HSE06 at r2SCAN's lattice gives the carbon–chlorine complex (C<sub>Si</sub>–Cl<sub>i</sub>) in silicon-I (charge state +1, C1 symmetry) a shortest C–Si bond length at the defect (64-site supercell, single k-point) of 1.934 Å and a mean bond length d_Cl–Si from the defect Cl to its 2 nearest Si atoms (64-atom host supercell, 1×1×1 k-mesh) of 2.141 Å.

r2SCAN+rVV10 predicts that TaCl5 adsorbed on a full inhibitor layer of (dimethylamino)trimethylsilane (bound by SiMe3(NMe2) → SiC5H14N* + ½ H2; 2.0 per nm²) on W (110), bare (cell footprint 1.48 nm²) (remark: it binds more strongly between the inhibitors) has a minimum Cl(molecule)–W(surface) distance of 2.57 Å, a height of the precursor Ta atom above the topmost heavy atom of the undisturbed layer of 0.0 Å and a net Bader charge of the adsorbed molecule of -0.87 e.

DFT-r2SCAN predicts that an In atom (with a share of the trapped electrons; neighbours O at 2.27, 2.33 and 2.35 Å; nearest metal Zn at 3.32 Å; 1.66 Å from the defect) at an O vacancy (charge 0; the missing O was bonded to 2 In and 1 Ga; nearest metals In at 1.7 Å, In at 2.3 Å, Ga at 2.4 Å, Ga at 3.1 Å and Zn at 3.5 Å) in a-In–Ga–Zn–O with cation ratio In:Ga:Zn = 3:1:2 (remark: not checked against measurements; a learned potential made the glass; it may ionize in a larger cell; with the core hole its sign may differ) has an initial-state contribution to the In 1s binding energy shift from the average over In atoms in the defect-free film of 0.27 eV and an initial-state In 1s core-level shift (CLS) from the same atom's binding energy in the pristine structure of 0.13 eV.

HSE06 ΔSCF on r2SCAN+rVV10 geometries gives a C atom (in C8H8O2Ru; bonded to 2 H and 2 C; one of 2 alike) of the adsorbed product of the step Ru(chd)(CO)3 → Ru(chd)(CO)2* + CO (chd = 1,3-cyclohexadiene) on α-cristobalite SiO<sub>2</sub>(101) slab with single (Q3) silanols at a coverage of 4.9 nm⁻² (surface coverage 0.61 nm⁻²) (remark: not checked against measurements; the product may have lower forms) a core-level C 1s binding-energy shift (relative to C bonded to 2 H and 2 C in gaseous Ru(chd)(CO)3) of -0.56 eV.

DFT-r2SCAN predicts that an O atom (bonded to 2 In and 1 Ga; 2.83 Å from the defect) at an O vacancy holding one H (charge -1; as H on metal; the missing O was bonded to 3 In and 1 Zn; nearest metals Zn at 1.6 Å, In at 1.9 Å, In at 2.4 Å, In at 2.4 Å and Ga at 3.5 Å) in amorphous InGaZnO<sub>4</sub> (remark: not checked against measurements; a learned potential made the glass; metals trap two of the electrons, and in HSE06 such forms are almost never as stable as charge +1; without the cell's charged background, about 0.2 eV higher per unit of positive charge; with the core hole its sign may differ) has an initial-state contribution to the O 1s binding energy shift from the average over O atoms in the defect-free film of -0.04 eV and an initial-state O 1s core-level shift (CLS) from the same atom's binding energy in the pristine structure of 0.07 eV.

a collision-limit estimate on ωB97M(2)//PBE0-D3(BJ) predicts that the gas-phase reaction In(NMe2)2(OiPr) → In(NMe2)(OiPr) + NMe2 (remark: not checked against measurements) has an upper-bound log10 k(p→∞) at 200 °C, with k in s⁻¹ of -6.0, an upper-bound log10 k(p→∞) at 300 °C, with k in s⁻¹ of -1.5 and an upper-bound log10 k(p→∞) at 400 °C, with k in s⁻¹ of 1.7.

scalar-relativistic CCSD(T) predicts that an isolated pair of neutral Co and In atoms (lowest electronic state found, relative to the separate atoms) (remark: not checked against measurements) has an interaction energy at a separation of 0.8 Å of 373.1 eV, an interaction energy at a separation of 0.9 Å of 237.4 eV, an interaction energy at a separation of 1 Å of 153.0 eV, an interaction energy at a separation of 1.1 Å of 98.99 eV, an interaction energy at a separation of 1.3 Å of 41.56 eV and an interaction energy at a separation of 1.5 Å of 17.16 eV.

r2SCAN+rVV10 predicts that a polar o-phase (Pca21) ZrO<sub>2</sub> (100) film with 2 layers of metal ions and vacuum on both sides (polar along c, each face carrying 2 H<sub>2</sub>O per 26 Å² surface cell) (remark: not checked against measurements) has a ⟨q<sub>Bader</sub>⟩ of cations in cation layer 1 (surface layer = 1, average of both faces) of 2.67 e.

PBEsol (partly with r2SCAN force constants) + T-matrix and Boltzmann transport gives indium-site phosphorus (P<sub>In</sub>) in zincblende indium arsenide (+2 charge state, 1 × 10²⁰ defects per cm³, excluding phonon scattering by free carriers) (remark: the same calculation in r2SCAN missed its lab check on dopants that give free carriers; the defect's scattering is probably a little low; the host's gap nearly or wholly closes in this functional) a κ<sub>ph</sub> at T = 200 K of 20.9 W/mK, a κ<sub>ph</sub> at T = 400 K of 10.4 W/mK and a κ<sub>ph</sub> at T = 600 K of 6.75 W/mK.

PBE0-D3(BJ)/SMD//B3LYP-D4 with no outer waters predicts that the aqueous equilibrium [TeF(OH)3(H2O)] + HF ⇌ [TeF2(OH)2] + 2 H2O (remark: not checked against measurements, and ωB97M-V/SMD's mean absolute error on binding constants is 8.1 log units) has a log10 equilibrium constant (25 °C) of 7.8.

harmonic transition-state theory on RPBE//rev-vdW-DF2 predicts that the reaction RuCp2* → Ru(Cp)* + (Cp)* on Ru/Si-terminated CsCl-type RuSi(110) (remark: the saddle is mainly another motion than the bond's breaking; the reactant is unbound in this method, so this means little) has a log10(k<sub>f</sub>/s⁻¹) at 200 °C of -14.3, a log10(k<sub>f</sub>/s⁻¹) at 300 °C of -9.5 and a log10(k<sub>f</sub>/s⁻¹) at 400 °C of -6.2.

LAK on r2SCAN geometries predicts that an O atom (neighbours Ga at 1.81 Å (which has 5 O), Ga at 1.81 Å (4 O), Ga at 2.28 Å (4 O); 4.45 Å from the defect) at an O vacancy holding one H (charge 0; as H on metal; the missing O was bonded to 3 Ga; nearest metals Ga at 1.8 Å, Ga at 1.9 Å, Ga at 2.3 Å, Ga at 2.9 Å and Ga at 3.3 Å) in amorphous Ga-Zn oxide (Ga:Zn = 5:1) (remark: not checked against measurements; a learned potential made the glass; this form is never the stable one in HSE06) has an A<sub>iso</sub>(¹⁷O) of -40.1 MHz, a smallest-magnitude principal component of the oxygen-17 hyperfine interaction of -32.1 MHz, a principal ¹⁷O hyperfine coupling constant of intermediate magnitude of -32.4 MHz and a largest-magnitude principal component of the oxygen-17 hyperfine interaction of -55.9 MHz.